Calculated properties

Calculations on RuCo2Al (Fm-3m, cubic) with HSE06 (remark: doubtful: it includes the strain energy of another functional's geometry) yield a formation energy of -0.40 eV per atom.
With PBEsol, we obtain for a substitutional Mn impurity at the Ni site in MgRh2NiN (P4/mmm, tetragonal) (1 out of 6) a density of states within about 0.4 eV of the Fermi level of 0.700 states/eV per atom, a spin polarisation near the Fermi level of 2.71 %, a net spin moment of the cell of 2.123 μB and a largest spin moment on one atom of 2.254 μB.